First-principles data

1. aluminum antimonide AlSb, aluminum-site gallium (Ga_Al), charge-neutral: r²SCAN Ga–Sb distance to the 4 nearest Sb neighbors 2.66 Å, Ga–Sb bond-stretching force constant (4 nearest Sb neighbours) 4.8 eV/Å²